Calculated properties

Compound & Symmetry & Functional & net magnetic moment μ [μB per atom] & experimental value \\
\hline
HgMn4Br8 & R-3m & r2SCAN+U+rVV10 & 1.54 & - \\
CaMn2O4-type Mn$_{3}$O$_{4}$ & - & r2SCAN+U & 0.00 & Mn3O4 (body-centred tetragonal, I41/amd): saturation moment per atom 0.264 μB (0 K) \\